At the rev-vdW-DF2 level, detachment of PF$_3$ from surface-bound Ni(PF$_3$), with both PF$_3$ and Ni staying adsorbed, on Ni/Si-terminated NiSi(111) (remark: this method missed its lab check) shows an E$_{TS}$ − E$_{IS}$, with the adsorbed reactant as initial state of 0.94 eV.
According to scalar-relativistic LDA, an isolated neutral Cd–Ba atom pair (lowest state found, E(AB) − E(A) − E(B)) (remark: not checked against measurements) has an interatomic potential at 0.8 Å of 730.0 eV, an interatomic potential at 0.9 Å of 459.9 eV, an interatomic potential at 1 Å of 289.7 eV, an interatomic potential at 1.1 Å of 185.4 eV, an interatomic potential at 1.2 Å of 121.4 eV and an interatomic potential at 1.3 Å of 81.37 eV.
At the LAK on r2SCAN geometries level, an O atom (bonded to 1 In, 1 Ga and 1 Zn; 3.56 Å from the defect) at an O vacancy (charge +2; the missing O was bonded to 1 Ga and 2 Zn; nearest metals Zn at 2.3 Å, Zn at 3.0 Å, Ga at 3.4 Å, Zn at 3.5 Å and Ga at 3.6 Å) in amorphous InGaZnO$_4$ (remark: such values missed their lab check; a learned potential made the glass; includes a lasting rearrangement of the glass) shows a nuclear quadrupole coupling constant C_Q of ¹⁷O of 3.64 MHz.
According to DD-PBE0 on HSE06 geometries, the point defect $\mathrm{Si_{i}}$ in diamond cubic Si (space group Fd-3m) (charge +1, spin 1/2, about C3v symmetry, nucleus: Si with 5 Si at 2.35 to 2.47 Å, 2.41 Å from the atom with the most spin, mean of 3 alike) (remark: this charge is never the stable one) has a site spin magnetisation (Voronoi-cell integration) of 0.042 electrons.
According to PBEsol on rescaled r2SCAN geometries, a free-standing (100) nanofilm (thickness 1.79 nm) of NiSi$_2$ (space group Fm-3m) (13 atomic layers, Si-terminated on both sides, T = 300 K, transport along [001]) (remark: not checked against measurements) has a G$_{ball}$/W of 14.6 G₀/nm, a Sharvin conductance per unit cross section G$_{Sh}$/A of 0.630 ×10¹⁵ S/m², a ballistic conductance per unit area normalised by its bulk value of 1.14 and a ratio of electrical conductivity to that of the bulk for a common constant relaxation time of 1.11.
According to ωB97M-V//ωB97X-D3(BJ), the gas-phase dissociative ionization e⁻ + In(CH2SiMe3)Cl2 → InCl2⁺ + CH2SiMe3 + 2 e⁻ (remark: not checked against measurements) has a thermochemical threshold E$_{th}$(0 K) of 10.89 eV.
According to r²SCAN, an O atom (bonded to 4 In; 2.92 Å from the defect) (the lower in shift of 2 such) at an O vacancy holding two H (charge +2; as one H on metal and a hydroxyl; the missing O was bonded to 3 In; nearest metals In at 1.8 Å, In at 2.2 Å, In at 2.3 Å, In at 3.7 Å and In at 3.7 Å) in amorphous In-Ga-O with In:Ga = 3:1 (remark: not checked against measurements; a learned potential made the glass; without the cell's charged background, about 0.2 eV higher per unit of positive charge; with the core hole its sign may differ) has an O 1s XPS binding energy shift (initial-state approximation) referenced to the mean of all O sites in the defect-free film of 0.14 eV and an initial-state O 1s core-level binding energy shift relative to the same atom in the defect-free structure of 0.27 eV.
At the B2GP-PLYP-D3(BJ)//ωB97X-D3(BJ) level, H⁻ production by DEA to gas-phase SnH$_2$F$_2$ with SnHF$_2$ as the neutral fragment (remark: not checked against measurements) shows a thermochemical threshold E$_{th}$(0 K) of 2.50 eV.
At the ωB97M-V//PBE0-D3(BJ) level, the gas-phase reaction TiF3(OH) → TiF3 + OH (remark: not checked against measurements) shows a BDE_298 of 431.7 kJ/mol, a Gibbs free energy of reaction at 298 K and 1 bar of 390 kJ/mol, a Gibbs free energy of reaction at 500 K and 1 bar of 362 kJ/mol and a Gibbs free energy of reaction at 700 K and 1 bar of 334 kJ/mol.
According to harmonic transition-state theory on RPBE//rev-vdW-DF2, the Langmuir–Hinshelwood step NH* + O* → OH* + N* on Si-terminated CoSi$_2$(111) (remark: the surface itself rearranges) has a log10 of the reverse reaction rate per site in s⁻¹ at unit coverages and 300 °C of 12.3.
According to PBEsol, wurtzite Al$_{0.67}$Sc$_{0.33}$N with 4.17% Mg and 4.17% Hf on the cation sublattice (σ = 0, monodomain, single SQS configuration, Al$_{28}$Sc$_{16}$Hf$_2$Mg$_2$N$_{48}$) (remark: not checked against measurements) has an elastic constant C$_{11}$ of 282 GPa, an elastic constant C$_{12}$ of 148 GPa, an elastic constant C$_{13}$ of 134 GPa, an elastic constant C$_{33}$ of 160 GPa and an elastic constant C$_{44}$ of 96 GPa.
At the scalar-relativistic r2SCAN level, an isolated neutral O–As atom pair (lowest electronic state found, unrestricted calculation) shows a spin-squared expectation value ⟨S²⟩ at 0.15 Å of 3.75, a spin-squared expectation value ⟨S²⟩ at 0.2 Å of 3.75, a spin-squared expectation value ⟨S²⟩ at 0.25 Å of 0.76, a spin-squared expectation value ⟨S²⟩ at 0.3 Å of 0.75, a spin-squared expectation value ⟨S²⟩ at 0.35 Å of 0.75 and a spin-squared expectation value ⟨S²⟩ at 0.4 Å of 0.75.
According to LDA, Ge-substituted Hf$_{0.5}$Zr$_{0.5}$O$_2$ (monoclinic, P21/c) with a Ge cation fraction of 6.25% (film constrained in plane to the (111) net of the polar phase, biaxially strained by +2%, own lowest-energy orientation, alloy modeled by one Hf$_{15}$Zr$_{15}$Ge$_2$O$_{64}$ SQS) (remark: not checked against measurements) has a min(a$_{pc}$, b$_{pc}$, c$_{pc}$) of 4.900 Å, a b$_{pc}$ (a$_{pc}$ ≤ b$_{pc}$ ≤ c$_{pc}$) of 5.078 Å and a longest pseudocubic lattice parameter of 5.248 Å.
At the transition-state theory on rev-vdW-DF2//r2SCAN+rVV10 level, the reaction [S]* + Hf(OtBu)4 → OtBu* + [S]Hf(OtBu)3* (Hf(OtBu)4 = tetrakis(tert-butoxo)hafnium) at a full inhibitor layer of butanethiol (bound by BuSH → C4H9* + S* + ½ H2; 2.7 per nm²) on clean W(110) (at a gas pressure of 10 Pa, in a 1.48 nm² simulation cell) (remark: not checked against measurements; with estimated vibrations) shows a lg(k/s⁻¹) for the reaction starting from the adsorbed state, 250 °C of -16.4.
According to HISS, interstitial O$_2$ in amorphous In-Ga-O (In:Ga = 1:2) (void-adjacent site, q = 0 geometry: triplet O$_2$, d(O–In) = 2.48 Å, no metal bond on the second O, E$_F$ = E$_{CBM}$, referenced to gas-phase O$_2$) (remark: a learned potential made the glass; not checked against measurements, and a related check on crystals missed; without dispersion; one site in one model) has a defect formation energy E^f[X^q] for q = 0 of 1.71 eV, a defect formation energy E^f[X^q] for q = -1 of 0.50 eV and a defect formation energy E^f[X^q] for q = -2 of -0.63 eV.
At the HSE06 on r2SCAN+rVV10 geometries level, an unsupported (001) nanosheet comprising 2 cationic layers of orthorhombic Pca21-Hf$_{0.5}$Zr$_{0.5}$O$_2$ (polar axis: c, ordering: alternate Hf/Zr planes, positive face: F⁻ added, negative face: O → F, count on each face: 1 per 26 Å² cell) (remark: not checked against measurements) shows an energy of the parent bulk crystal relative to the bulk monoclinic (P21/c) phase of 67.1 meV per cation.
According to scalar-relativistic Hartree-Fock, an isolated neutral H–Na atom pair (lowest-energy electronic solution found, classical scattering integral over the repulsive part of the pair potential, energy as E$_{CM}$) (remark: not checked against measurements) has a momentum-transfer cross section at 100 eV of 0.471 Å², a momentum-transfer cross section at 300 eV of 0.185 Å² and a momentum-transfer cross section at 1000 eV of 0.0526 Å².
At the r2SCAN + Boltzmann transport with electron-phonon scattering level, TaPd$_2$ (space group Immm) (cell setting with a < b < c) (remark: this method missed its lab check on Hall coefficients for a constant mean free path; so anisotropic that a polycrystal's value can lie far from the mean) shows a low-field ordinary Hall constant at 295 K for a field applied along the a direction (positive if hole-like) of 1.84 ×10⁻¹⁰ m³/C, a normal Hall coefficient at 295 K (low field along b, negative for n-type conduction) of 0.427 ×10⁻¹⁰ m³/C, an ordinary weak-field Hall coefficient at 295 K with the field along the c axis (negative for electron-like carriers) of 1.50 ×10⁻¹⁰ m³/C, a directionally averaged low-field Hall coefficient R$_0$ at T = 295 K of 1.26 ×10⁻¹⁰ m³/C and a phonon-limited Hall mobility at 295 K from direction-averaged transport coefficients of 8.0 cm2/V·s.
At the PBEsol+SOC + Landauer transport level, Ti at the Σ5 [001] symmetric tilt grain boundary with (310) boundary plane in fcc Ir (substitutional (Ir replaced), solute loading 1.07 atoms per nm²) (remark: the same calculation in r2SCAN missed its lab check on pure metals' clean boundaries; may not be converged) shows an excess specific resistance relative to the clean boundary of 0.047 fΩ m², an areal resistance of 0.872 fΩ m², an average reflection probability R of 63.0 % and a G/A (Landauer) of 0.7223 ×10¹⁵ S/m².
At the LAK + Boltzmann transport with a constant relaxation time level, alpha-Ta$_3$Ge (after r2SCAN structural relaxation) (remark: the same calculation in r2SCAN missed its lab check on Hall coefficients for a constant mean free path) shows a low-field ordinary Hall constant at 295 K for a field applied along the a direction (positive if hole-like) of 8.78 ×10⁻¹⁰ m³/C, an ordinary weak-field Hall coefficient at 295 K with the field along the c axis (negative for electron-like carriers) of -4.41 ×10⁻¹⁰ m³/C and a directionally averaged low-field Hall coefficient R$_0$ at T = 295 K of 4.38 ×10⁻¹⁰ m³/C.
At the r²SCAN level, Ti on Al's site in NiAl (space group Pm-3m) shows a relaxation volume V$_{rel}$ calculated with a supercell of 216 lattice sites of 3.6 Å^3, a shortest defect–Ni distance of 2.48 Å and a net atomic charge of the Ti defect atom from Bader analysis of 1.41 e.
At the HSE06 level, $\mathrm{Vac_{O}}$-$\mathrm{N_{O}}$ in monoclinic Ga$_2$O$_3$ (charge 0, spin 1/2, on the O site with 3 Ga at a mean 1.91 Å and the O site with 4 Ga at a mean 2.01 Å, about Cs symmetry, nucleus: Ga with 3 O at 1.85 to 1.88 Å, with the most spin) (remark: this charge is never the stable one) shows a ⁶⁹Ga quadrupole coupling constant of 16.4 MHz, an electric field gradient asymmetry parameter of 0.56, a site spin magnetisation (Voronoi-cell integration) of 0.491 electrons, an atomic s spin population ρ$_s$ (PAW sphere) of 0.134 electrons, a spin-up minus spin-down p occupation in the atom's PAW sphere of 0.126 electrons and a d-projected spin magnetization within the atom's PAW sphere of 0.006 electrons.
According to RPBE//rev-vdW-DF2, the (102) facet of Ni$_2$Si (space group Pnma) (outer planes as cut: Ni2/Ni/Ni/Si at depths of 0.0/0.5/0.9/1.1 Å, axes: 5.0 × 3.7 × 7.0 Å) (remark: not checked against measurements) has a workfunction of 4.53 eV. Measurements on Ni2Si (Pnma) find a work function of 4.94 eV.
At the r2SCAN+rVV10 level, RuO4 adsorbed on a full inhibitor layer of HCOOH (bound by HCOOH → CHO2* + ½ H2; 5.6 per nm²) on bare TiN(100) (1.78 nm² cell) (remark: not checked against measurements; its electronic state is in doubt; the adsorbed precursor is ionized, so this holds only at about one per cell) shows an E$_{ads}$ of the molecule (negative = bound) of -0.96 eV.